Simulation summary

DFT (r2SCAN) run on LuFe6Ga6 (Immm) finished: Lu 5d orbital occupancy per atom = 2.5, occupied Lu 5d band center relative to the Fermi level = -2.96 eV, Lu 4f orbital occupancy per atom = 14, occupied Lu 4f band center relative to the Fermi level = -4.71 eV, Fe 3d orbital occupancy per atom = 6.8, occupied Fe 3d band center relative to the Fermi level = -2.49 eV
DFT (r2SCAN) run on MgSeF6 (No. 14) finished: Se 4p orbital occupancy per atom = 1.6, band center ε_4p − E_VBM of occupied Se states = -6.39 eV, F 2p orbital occupancy per atom = 5.5, band center ε_2p − E_VBM of occupied F states = -3.15 eV
DFT (r2SCAN) run on RhPd2PtGa2 (No. 26) finished: Rh 4d orbital occupancy per atom = 8.4, occupied Rh 4d band center relative to the Fermi level = -2.18 eV, Pd 4d orbital occupancy per atom = 9.3, occupied Pd 4d band center relative to the Fermi level = -3.07 eV, Pt 5d orbital occupancy per atom = 9.0, occupied Pt 5d band center relative to the Fermi level = -3.48 eV
DFT (r2SCAN) run on Y2Ni4RuGe3 (No. 115) finished: Y 4d orbital occupancy per atom = 2.1, occupied Y 4d band center relative to the Fermi level = -2.70 eV, Ni 3d orbital occupancy per atom = 8.8, occupied Ni 3d band center relative to the Fermi level = -2.28 eV, Ru 4d orbital occupancy per atom = 7.4, occupied Ru 4d band center relative to the Fermi level = -2.81 eV
DFT (r2SCAN) run on Mg2Zn3Al2 (No. 12) finished: Zn 3d orbital occupancy per atom = 10, occupied Zn 3d band center relative to the Fermi level = -7.73 eV, Al 3p orbital occupancy per atom = 3.0, occupied Al 3p band center relative to the Fermi level = -3.66 eV
DFT (r2SCAN) run on Sr2Cu3ZnGe4 (P-4m2) finished: Cu 3d orbital occupancy per atom = 9.7, occupied Cu 3d band center relative to the Fermi level = -3.30 eV, Zn 3d orbital occupancy per atom = 10, occupied Zn 3d band center relative to the Fermi level = -7.44 eV, Ge 4s orbital occupancy per atom = 1.6, occupied Ge 4s band center relative to the Fermi level = -8.43 eV
DFT (r2SCAN) run on Zr8Al2C3N3 (No. 164) finished: Zr 4d orbital occupancy per atom = 2.7, occupied Zr 4d band center relative to the Fermi level = -3.11 eV, Al 3p orbital occupancy per atom = 2.2, occupied Al 3p band center relative to the Fermi level = -2.16 eV, C 2p orbital occupancy per atom = 3.3, occupied C 2p band center relative to the Fermi level = -2.92 eV
DFT (r2SCAN) run on La21Fe8Sn7C12 (No. 225) finished: Sn 5s orbital occupancy per atom = 1.4, occupied Sn 5s band center relative to the Fermi level = -6.63 eV, Sn 5p orbital occupancy per atom = 3.2, occupied Sn 5p band center relative to the Fermi level = -1.19 eV, C 2p orbital occupancy per atom = 3.3, occupied C 2p band center relative to the Fermi level = -2.94 eV
DFT (r2SCAN) run on ScCoIrSi2 (No. 119) finished: Sc 3d orbital occupancy per atom = 1.9, occupied Sc 3d band center relative to the Fermi level = -2.40 eV, Co 3d orbital occupancy per atom = 8.0, occupied Co 3d band center relative to the Fermi level = -1.94 eV, Ir 5d orbital occupancy per atom = 8.1, occupied Ir 5d band center relative to the Fermi level = -4.03 eV
r2SCAN+U run on MgVO3 (Cmcm) finished: V 3d orbital occupancy per atom = 3.0, band center ε_3d − E_VBM of occupied V states = -3.44 eV, O 2p orbital occupancy per atom = 5.1, band center ε_2p − E_VBM of occupied O states = -3.88 eV
DFT (r2SCAN) run on Mg4Pd3Pt2 (No. 164) finished: Pd 4d orbital occupancy per atom = 9.6, occupied Pd 4d band center relative to the Fermi level = -2.81 eV, Pt 5d orbital occupancy per atom = 9.4, occupied Pt 5d band center relative to the Fermi level = -3.11 eV
DFT (r2SCAN) run on Mg2Pt3Al5 (No. 36) finished: Pt 5d orbital occupancy per atom = 9.1, occupied Pt 5d band center relative to the Fermi level = -4.34 eV, Al 3p orbital occupancy per atom = 2.4, occupied Al 3p band center relative to the Fermi level = -3.96 eV
r2SCAN+U run on BiFe2InO6 (No. 146) finished: In 5s orbital occupancy per atom = 0.6, band center ε_5s − E_VBM of occupied In states = -5.50 eV, In 5p orbital occupancy per atom = 0.7, band center ε_5p − E_VBM of occupied In states = -3.99 eV, O 2p orbital occupancy per atom = 5.1, band center ε_2p − E_VBM of occupied O states = -3.09 eV
DFT (r2SCAN) run on BaAu3Ga (I4mm) finished: Ga 4p orbital occupancy per atom = 2.6, occupied Ga 4p band center relative to the Fermi level = -3.18 eV
r2SCAN+U run on Ba3MgW2O9 (C2) finished: Ba 5p orbital occupancy per atom = 5.9, band center ε_5p − E_VBM of occupied Ba states = -12.51 eV, W 5d orbital occupancy per atom = 3.3, band center ε_5d − E_VBM of occupied W states = -5.25 eV, O 2p orbital occupancy per atom = 5.1, band center ε_2p − E_VBM of occupied O states = -4.25 eV
DFT (r2SCAN) run on YPt2Ga3 (No. 191) finished: Y 4d orbital occupancy per atom = 2.0, occupied Y 4d band center relative to the Fermi level = -2.72 eV, Pt 5d orbital occupancy per atom = 9.0, occupied Pt 5d band center relative to the Fermi level = -3.86 eV, Ga 4s orbital occupancy per atom = 1.0, occupied Ga 4s band center relative to the Fermi level = -7.64 eV
DFT (r2SCAN) run on Nd2NiGa12 (No. 125) finished: Nd 5d orbital occupancy per atom = 2.2, occupied Nd 5d band center relative to the Fermi level = -2.75 eV, Ni 3d orbital occupancy per atom = 8.9, occupied Ni 3d band center relative to the Fermi level = -2.38 eV, Ga 4s orbital occupancy per atom = 1.0, occupied Ga 4s band center relative to the Fermi level = -6.74 eV
DFT (r2SCAN) run on CoSi3P3 (No. 4) finished: Co 3d orbital occupancy per atom = 8.0, band center ε_3d − E_VBM of occupied Co states = -1.61 eV, Si 3p orbital occupancy per atom = 2.6, P 3p orbital occupancy per atom = 3.6, band center ε_3p − E_VBM of occupied P states = -3.77 eV
DFT (r2SCAN) run on ordered SrZr0.2Ti0.8O3 (No. 166) finished: Zr 4d orbital occupancy per atom = 1.9, band center ε_4d − E_VBM of occupied Zr states = -3.37 eV, Ti 3d orbital occupancy per atom = 2.0, band center ε_3d − E_VBM of occupied Ti states = -3.34 eV, O 2p orbital occupancy per atom = 5.1, band center ε_2p − E_VBM of occupied O states = -2.23 eV
r2SCAN+U run on Li3Fe2Cl8 (No. 12) finished: Fe 3d orbital occupancy per atom = 6.0, occupied Fe 3d band center relative to the Fermi level = -5.52 eV, Cl 3p orbital occupancy per atom = 5.6, occupied Cl 3p band center relative to the Fermi level = -2.95 eV
DFT (r2SCAN) run on YIr2In7 (I4/mmm) finished: Y 4d orbital occupancy per atom = 2.3, occupied Y 4d band center relative to the Fermi level = -2.24 eV, Ir 5d orbital occupancy per atom = 8.2, occupied Ir 5d band center relative to the Fermi level = -2.35 eV, In 5s orbital occupancy per atom = 1.1, occupied In 5s band center relative to the Fermi level = -5.76 eV
DFT (r2SCAN) run on BaLa2Ru (No. 59) finished: Ba 5p orbital occupancy per atom = 5.9, occupied Ba 5p band center relative to the Fermi level = -14.58 eV, La 5d orbital occupancy per atom = 2.2, occupied La 5d band center relative to the Fermi level = -1.71 eV, La 4f orbital occupancy per atom = 0.2, occupied La 4f band center relative to the Fermi level = -1.82 eV
DFT (r2SCAN) run on CaEu2TaO6 (P21/c) finished: O 2p orbital occupancy per atom = 5.0, occupied O 2p band center relative to the Fermi level = -3.97 eV
r2SCAN+U run on Fe3TiO6 (No. 1) finished: Fe 3d orbital occupancy per atom = 5.8, band center ε_3d − E_VBM of occupied Fe states = -5.86 eV, Ti 3d orbital occupancy per atom = 1.9, band center ε_3d − E_VBM of occupied Ti states = -4.96 eV, O 2p orbital occupancy per atom = 5.1, band center ε_2p − E_VBM of occupied O states = -4.34 eV
DFT (r2SCAN) run on Rb2PbSi2O7 (No. 15) finished: Si 3p orbital occupancy per atom = 0.9, band center ε_3p − E_VBM of occupied Si states = -3.79 eV, O 2p orbital occupancy per atom = 5.1, band center ε_2p − E_VBM of occupied O states = -2.05 eV
DFT (r2SCAN) run on Ca2Mg3Cu (No. 194) finished: Cu 3d orbital occupancy per atom = 9.9, occupied Cu 3d band center relative to the Fermi level = -2.67 eV
DFT (r2SCAN) run on Li2AuGa (F-43m) finished: Au 5d orbital occupancy per atom = 9.6, occupied Au 5d band center relative to the Fermi level = -5.00 eV, Ga 4s orbital occupancy per atom = 1.4, occupied Ga 4s band center relative to the Fermi level = -6.48 eV, Ga 4p orbital occupancy per atom = 2.9, occupied Ga 4p band center relative to the Fermi level = -2.60 eV
r2SCAN+rVV10 run on C14H20O4 (P-1) finished: C 2p orbital occupancy per atom = 2.8, band center ε_2p − E_VBM of occupied C states = -4.50 eV, H 1s orbital occupancy per atom = 0.7, band center ε_1s − E_VBM of occupied H states = -4.92 eV, O 2p orbital occupancy per atom = 4.6, band center ε_2p − E_VBM of occupied O states = -3.71 eV
DFT (r2SCAN) run on TiFe6Al5 (No. 12) finished: Ti 3d orbital occupancy per atom = 2.9, occupied Ti 3d band center relative to the Fermi level = -2.16 eV, Fe 3d orbital occupancy per atom = 7.0, occupied Fe 3d band center relative to the Fermi level = -2.08 eV, Al 3p orbital occupancy per atom = 2.4, occupied Al 3p band center relative to the Fermi level = -3.89 eV
DFT (r2SCAN) run on Y3Fe4Ge4 (No. 12) finished: Y 4d orbital occupancy per atom = 2.2, occupied Y 4d band center relative to the Fermi level = -2.67 eV, Fe 3d orbital occupancy per atom = 6.7, occupied Fe 3d band center relative to the Fermi level = -2.74 eV, Ge 4s orbital occupancy per atom = 1.4, occupied Ge 4s band center relative to the Fermi level = -9.14 eV
DFT (r2SCAN) run on YPaGe2O8 (No. 119) finished: Ge 4s orbital occupancy per atom = 0.6, band center ε_4s − E_VBM of occupied Ge states = -6.49 eV, Ge 4p orbital occupancy per atom = 0.9, band center ε_4p − E_VBM of occupied Ge states = -3.55 eV, O 2p orbital occupancy per atom = 4.9, band center ε_2p − E_VBM of occupied O states = -1.86 eV
r2SCAN+rVV10 run on PbSiSe3 (No. 12) finished: Pb 6s orbital occupancy per atom = 1.9, band center ε_6s − E_VBM of occupied Pb states = -7.09 eV, Pb 6p orbital occupancy per atom = 1.6, Si 3p orbital occupancy per atom = 2.3, Se 4p orbital occupancy per atom = 4.5, band center ε_4p − E_VBM of occupied Se states = -2.15 eV